| compound | symmetry | functional | remark | surface energy σ [J/m2] |
|---|---|---|---|---|
| (112) LiGe surface | I4₁/amd, #141 | r2SCAN meta-GGA | - | 0.4 |
| (001) SrBiCoTiO₆ surface | P4mm, #99 | r2SCAN meta-GGA | may be polar | 0.9 |
| (10-1) Cu₃AlGeS₅ surface | P2₁, #4 | r2SCAN meta-GGA | may be polar | 0.4 |
| (130) YIn₁₁N₁₂ surface | Cmc2₁, #36 | r²SCAN+rVV10 | - | 1.7 |